Simulation summary

## bare Ru(0001), bis(ethylcyclopentadienyl)ruthenium adsorbed on a full inhibitor layer of butyltrihydroxysilane (bound by Si(nBu)(OH)3 → SiC4H11O3* + ½ H2; 5.1 per nm²), 1.57 nm² cell
transition-state theory on optB88-vdW//r2SCAN+rVV10 results
remark: not checked against measurements; with estimated vibrations
E$_{a}$(molecular desorption, 250 °C) in the Arrhenius rate law: 0.76 eV
log10 of the rate coefficient for molecular desorption in s⁻¹ at 150 °C: 9.2
log10 of the rate coefficient for molecular desorption in s⁻¹ at 250 °C: 10.9
log10 of the rate coefficient for molecular desorption in s⁻¹ at 350 °C: 12.1

## bare TiN(100), tricarbonyl(cycloheptatriene)molybdenum adsorbed on a full inhibitor layer of acetylacetone (enol) (bound by Hacac → C5H7O2* + ½ H2; 3.4 per nm²), 1.78 nm² cell
transition-state theory on r2SCAN+rVV10 results
remark: not checked against measurements; its electronic state is in doubt; with estimated vibrations
E$_{a}$(molecular desorption, 250 °C) in the Arrhenius rate law: 0.51 eV
log10 of the frequency factor for molecular desorption in s⁻¹ at 250 °C: 17.9
log10 of the rate coefficient for molecular desorption in s⁻¹ at 150 °C: 11.8
log10 of the rate coefficient for molecular desorption in s⁻¹ at 250 °C: 13.0

## clean Co(0001), MoCl5 adsorbed on a full inhibitor layer of butanal (bound by butanal → C4H7O* + ½ H2; 6.1 per nm²), 1.47 nm² cell
transition-state theory on rev-vdW-DF2//r2SCAN+rVV10 results
remark: not checked against measurements; the adsorbed precursor is ionized, so this holds only at about one per cell; with estimated vibrations
E$_{a}$(molecular desorption, 400 °C) in the Arrhenius rate law: 0.72 eV
log10 of the rate coefficient for molecular desorption in s⁻¹ at 250 °C: 9.9
log10 of the rate coefficient for molecular desorption in s⁻¹ at 400 °C: 11.4
log10 of the rate coefficient for molecular desorption in s⁻¹ at 550 °C: 12.4

## clean Cu(111), (cyclopentadienyl)tris(dimethylamido)hafnium adsorbed on a full inhibitor layer of (dimethylamino)dimethyl(octyl)silane (bound by SiMe2(nOct)(NMe2) → SiC12H28N* + ½ H2; 1.3 per nm²), 1.48 nm² cell
transition-state theory on optB88-vdW//r2SCAN+rVV10 results
remark: not checked against measurements; with estimated vibrations
E$_{a}$(molecular desorption, 250 °C) in the Arrhenius rate law: 0.89 eV
log10 of the rate coefficient for molecular desorption in s⁻¹ at 150 °C: 8.5
log10 of the rate coefficient for molecular desorption in s⁻¹ at 250 °C: 10.6
log10 of the rate coefficient for molecular desorption in s⁻¹ at 350 °C: 11.9